DFT results

When the Fe-Pd-Pt compound FePd6Pt2 in P4_2/mnm is calculated with DFT (r2SCAN), the Drude plasma energy ħΩ_p is 5.01 eV, the Fermi-surface rms average of v_F is 4.42 ×10⁵ m/s, the ρλ is 10.8 ×10⁻¹⁶ Ω m², the minimum plasma frequency is 4.86 eV, the highest plasma frequency ω_p in any direction is 5.09 eV and the resistivity–mean free path product along the best axis is 10.4 ×10⁻¹⁶ Ω m².
When lithium strontium gold oxide (LiSr3AuO6) in R-3c is calculated with DFT (r2SCAN), the ratio of bulk modulus to shear modulus is 1.84, the compressional wave velocity is 5.33 km/s, the transverse speed of sound is 2.99 km/s, the Debye velocity is 3.33 km/s, the characteristic Debye temperature Θ is 414 K and the minimum lattice thermal conductivity is 1.1 W/(m·K).
When the Pd-Ag-Au compound Pd2Ag3Au in Cmmm is calculated with DFT (r2SCAN), the 4d-projected electron count per Pd site in the occupied bands is 9.5, the centre of gravity of the occupied Pd 4d states with respect to the Fermi energy is -1.98 eV, the 4d-projected electron count per Ag site in the occupied bands is 9.9, the centre of gravity of the occupied Ag 4d states with respect to the Fermi energy is -4.40 eV, the 5d-projected electron count per Au site in the occupied bands is 9.8 and the centre of gravity of the occupied Au 5d states with respect to the Fermi energy is -4.10 eV.
We ran hybrid DFT (HSE06) on lanthanum scandium sulfide (La3ScS6) in P2_1/m and found that its computed E_g^dir is 1.87 eV and its computed SOC-corrected band gap is 1.87 eV.